Simulation summary

Calculations on ZnCd4SSe4 in R3m, #160 with HISS yield a calculated Eg^dir of 1.951 eV and a reciprocal of the direction-averaged inverse hole effective mass of 0.359 m_0.